DFT results

Ru diffusing interstitially in C-type yttria (path: the lowest for long-range travel, charge +1) was studied in HSE (remark: a change of spin could lower the barrier; the supercell may bias an open shell's anisotropy; not checked against measurements), where its lowest principal value of the elastic dipole difference, saddle point minus orientation-averaged ground state (positive = expansive) equals -5.0 eV, its middle eigenvalue of ΔP = P_saddle − ⟨P_ground state⟩, with ⟨ ⟩ the average over orientations (positive for lattice expansion) equals 7.9 eV and its ΔP_max, largest principal elastic dipole of the transition state after subtracting the orientation-averaged ground-state dipole (positive for dilatation of the crystal) equals 9.9 eV.

Au diffusing interstitially in rutile stannic oxide (path: the lowest for long-range travel along one line, charge +3) was studied in GGA-PBEsol (remark: not checked against measurements), where its lowest principal value of the elastic dipole difference, saddle point minus orientation-averaged ground state (positive = expansive) equals -3.3 eV, its middle eigenvalue of ΔP = P_saddle − ⟨P_ground state⟩, with ⟨ ⟩ the average over orientations (positive for lattice expansion) equals 0.4 eV and its ΔP_max, largest principal elastic dipole of the transition state after subtracting the orientation-averaged ground-state dipole (positive for dilatation of the crystal) equals 0.4 eV.

Within HSE, Zr migration by the vacancy mechanism in BN (space group F-43m) (path: the lowest for long-range travel, on B's site, paired with a vacancy of B, charge -2) (remark: not checked against measurements) is found to have a lowest principal value of the elastic dipole difference, saddle point minus orientation-averaged ground state (positive = expansive) of -23.3 eV, a middle eigenvalue of ΔP = P_saddle − ⟨P_ground state⟩, with ⟨ ⟩ the average over orientations (positive for lattice expansion) of 6.1 eV and a ΔP_max, largest principal elastic dipole of the transition state after subtracting the orientation-averaged ground-state dipole (positive for dilatation of the crystal) of 26.3 eV.

Within HSE, Sb diffusing interstitially in argutite (germania) (path: the lowest for long-range travel, charge +3) (remark: a rival form or path lies close; not checked against measurements) is found to have a lowest principal value of the elastic dipole difference, saddle point minus orientation-averaged ground state (positive = expansive) of -20.8 eV, a middle eigenvalue of ΔP = P_saddle − ⟨P_ground state⟩, with ⟨ ⟩ the average over orientations (positive for lattice expansion) of 0.0 eV and a ΔP_max, largest principal elastic dipole of the transition state after subtracting the orientation-averaged ground-state dipole (positive for dilatation of the crystal) of 14.2 eV.

Na diffusing interstitially in zincblende zinc sulphide (path: the lowest for long-range travel, charge +1) was studied in GGA-PBEsol (remark: not checked against measurements), where its lowest principal value of the elastic dipole difference, saddle point minus orientation-averaged ground state (positive = expansive) equals -1.8 eV, its middle eigenvalue of ΔP = P_saddle − ⟨P_ground state⟩, with ⟨ ⟩ the average over orientations (positive for lattice expansion) equals 3.6 eV and its ΔP_max, largest principal elastic dipole of the transition state after subtracting the orientation-averaged ground-state dipole (positive for dilatation of the crystal) equals 9.3 eV.

He migration by the interstitial mechanism in θ-TaN (space group P-6m2) (path: the lowest for long-range travel along one line) was studied in r²SCAN (remark: a doubtful electronic state; not checked against measurements), where its lowest principal value of the elastic dipole difference, saddle point minus orientation-averaged ground state (positive = expansive) equals -3.0 eV, its middle eigenvalue of ΔP = P_saddle − ⟨P_ground state⟩, with ⟨ ⟩ the average over orientations (positive for lattice expansion) equals 1.7 eV and its ΔP_max, largest principal elastic dipole of the transition state after subtracting the orientation-averaged ground-state dipole (positive for dilatation of the crystal) equals 1.7 eV.